DFT results

Compound, Space group, System, Theory, Mean nearest-neighbor separation [Å], Slab thickness between the outermost nuclei [Å], Shortest interatomic distance [Å]
Y₂Al, Pnma, "(001) surface plane, d_slab = 14.1 Å", DFT (PBEsol), 3.037, 12.57, 2.938